Q: What does PBEsol on HSE06 geometries give for the W_Hf–H_i complex in monoclinic HfO2 (space group P21/c) (charge -1, spin 1, about C1 symmetry, nucleus: O with 3 Hf at 2.15 to 2.19 Å and 1 W at 2.28 Å, 2.28 Å from the atom with the most spin)?
A: The ¹⁷O isotropic hyperfine coupling constant is -6.73 MHz, the uniaxial hyperfine constant b of the oxygen-17 nucleus (A∥ = a + 2b) is -2.88 MHz, the e²qQ/h for ¹⁷O is -0.76 MHz and the N↑ − N↓ in the atom's Voronoi cell is 0.065 electrons.

Q: What does HSE06 give for the V_O–V_O complex in rutile GeO2 (space group P42/mnm) (charge +1, spin 1/2, about C2h symmetry, nucleus: O with 3 Ge at 1.87 to 1.88 Å, 4.36 Å from the atom with the most spin, mean of 4 alike)?
A: The ¹⁷O isotropic hyperfine coupling constant is -5.03 MHz, the uniaxial hyperfine constant b of the oxygen-17 nucleus (A∥ = a + 2b) is -0.75 MHz, the e²qQ/h for ¹⁷O is 7.92 MHz, the EFG asymmetry (Vxx − Vyy)/Vzz is 0.07, the N↑ − N↓ in the atom's Voronoi cell is 0.004 electrons and the s contribution to the site's PAW-sphere spin magnetisation is 0.001 electrons.

Task: estimate the DD-PBE0 on HSE06 geometries result for Tc_Al in alpha-Al2O3 (charge +1, spin 3/2, about C3 symmetry, nucleus: O with 3 Al at 1.88 to 2.05 Å and 1 Tc at 2.00 Å, 2.0 Å from the atom with the most spin, mean of 3 alike).
Answer: ¹⁷O isotropic hyperfine coupling constant -1.02 MHz, uniaxial hyperfine constant b of the oxygen-17 nucleus (A∥ = a + 2b) 2.05 MHz, e²qQ/h for ¹⁷O 2.80 MHz and N↑ − N↓ in the atom's Voronoi cell 0.062 electrons

Q: What does DD-PBE0 on HSE06 geometries give for the Al_Zr–Al_Zr complex in monoclinic ZrO2 (charge -1, spin 1/2, about C1 symmetry, nucleus: O with 1 Al at 1.96 Å and 2 Zr at 2.02 to 2.04 Å, 2.54 Å from the atom with the most spin) (remark: this charge is never the stable one)?
A: The ¹⁷O isotropic hyperfine coupling constant is -5.97 MHz, the uniaxial hyperfine constant b of the oxygen-17 nucleus (A∥ = a + 2b) is -6.08 MHz, the e²qQ/h for ¹⁷O is -0.69 MHz and the N↑ − N↓ in the atom's Voronoi cell is 0.033 electrons.

Task: estimate the r²SCAN on HSE06 geometries result for the La_Zr–W_Hf complex in ordered Hf0.5Zr0.5O2 (space group Pc) (polar orthorhombic phase, Hf and Zr in alternate (001) planes, charge -2, spin 3/2, about C1 symmetry, nucleus: O with 1 Hf at 2.03 Å and 2 Zr at 2.04 to 2.15 Å, 2.85 Å from the atom with the most spin) (remark: in a test radical the isotropic part was over 25% off the all-electron value).
Answer: ¹⁷O isotropic hyperfine coupling constant -10.6 MHz and uniaxial hyperfine constant b of the oxygen-17 nucleus (A∥ = a + 2b) -1.03 MHz

Q: What does HSE06 give for the Al_Y–V_O complex in C-type Y2O3 (charge -1, spin 1/2, on the Y site with 6 O at a mean 2.28 Å, about C1 symmetry, nucleus: O with 4 Y at 2.24 to 2.34 Å, 6.18 Å from the atom with the most spin)?
A: The ¹⁷O isotropic hyperfine coupling constant is -8.59 MHz, the uniaxial hyperfine constant b of the oxygen-17 nucleus (A∥ = a + 2b) is -1.17 MHz, the e²qQ/h for ¹⁷O is -0.62 MHz, the EFG asymmetry (Vxx − Vyy)/Vzz is 0.76, the N↑ − N↓ in the atom's Voronoi cell is 0.009 electrons and the s contribution to the site's PAW-sphere spin magnetisation is 0.001 electrons.

Task: estimate the HSE06 result for the Be_Ga–In_Ga complex in β-Ga2O3 (space group C2/m) (charge +1, spin 1, on the Ga site with 4 O at a mean 1.84 Å and the Ga site with 6 O at a mean 2.00 Å, about C1 symmetry, nucleus: O with 1 Be at 1.76 Å, 1 Ga at 2.16 Å and 1 In at 2.26 Å, with the most spin).
Answer: ¹⁷O isotropic hyperfine coupling constant -28.1 MHz, uniaxial hyperfine constant b of the oxygen-17 nucleus (A∥ = a + 2b) -64.9 MHz, e²qQ/h for ¹⁷O -14.0 MHz, EFG asymmetry (Vxx − Vyy)/Vzz 0.21, N↑ − N↓ in the atom's Voronoi cell 0.916 electrons and s contribution to the site's PAW-sphere spin magnetisation 0.014 electrons

Task: estimate the r²SCAN on HSE06 geometries result for Hf_Mg in MgO (space group Fm-3m) (charge +1, spin 1/2, about D4h symmetry, nucleus: O with 6 Mg at 2.08 to 2.11 Å, 4.71 Å from the atom with the most spin, mean of 8 alike) (remark: in a test radical the isotropic part was over 25% off the all-electron value).
Answer: ¹⁷O isotropic hyperfine coupling constant -1.64 MHz and uniaxial hyperfine constant b of the oxygen-17 nucleus (A∥ = a + 2b) -0.23 MHz

Q: What does PBEsol on HSE06 geometries give for the B_Si–S_O complex in α-quartz SiO2 (space group P3221) (charge +2, spin 1/2, about C1 symmetry, nucleus: O with 2 Si at 1.59 to 1.63 Å, 3.81 Å from the atom with the most spin)?
A: The ¹⁷O isotropic hyperfine coupling constant is -4.39 MHz, the uniaxial hyperfine constant b of the oxygen-17 nucleus (A∥ = a + 2b) is -1.07 MHz, the e²qQ/h for ¹⁷O is -5.31 MHz and the N↑ − N↓ in the atom's Voronoi cell is 0.006 electrons.

Q: What does r²SCAN on HSE06 geometries give for B on Si's site next to P on Si's site in HfSiO4 (space group I41/amd) (charge -1, spin 1/2, about C1 symmetry, nucleus: O with 1 P at 1.68 Å and 2 Hf at 2.11 to 2.14 Å, 1.68 Å from the atom with the most spin) (remark: this charge is never the stable one; in a test radical the isotropic part was over 25% off the all-electron value)?
A: The ¹⁷O isotropic hyperfine coupling constant is -154 MHz and the uniaxial hyperfine constant b of the oxygen-17 nucleus (A∥ = a + 2b) is -26.4 MHz.

Task: estimate the r²SCAN on HSE06 geometries result for Tc_Sn in rutile SnO2 (space group P42/mnm) (charge 0, spin 3/2, about D2h symmetry, nucleus: O with 1 Tc at 2.02 Å and 2 Sn at 2.07 Å, 2.02 Å from the atom with the most spin, mean of 4 alike) (remark: in a test radical the isotropic part was over 25% off the all-electron value).
Answer: ¹⁷O isotropic hyperfine coupling constant -2.84 MHz and uniaxial hyperfine constant b of the oxygen-17 nucleus (A∥ = a + 2b) -2.94 MHz